Computed values

DFT-PBE predicts that CdZnSn2O6 (R3) has a harmonic average of the effective mass of holes over crystal directions of 2.658 mₑ. PBEsol+D3(BJ) predicts that trigonal Se (P3221) has a harmonic average of the effective mass of holes over crystal directions of 0.204 mₑ. Experiment gives it a hole mass of 1.4 m_e (trigonal, density-of-states). DFT-PBEsol gives WSnO5 (Pm, monoclinic) (-1.6% biaxial strain in the (001) plane) (remark: doubtful) a harmonic average of the effective mass of holes over crystal directions of 2.114 mₑ and an E_strain of 6.245 meV/atom. DFT-r2SCAN gives BAl2N3 (Immm, orthorhombic) a harmonic average of the effective mass of holes over crystal directions of 0.572 mₑ.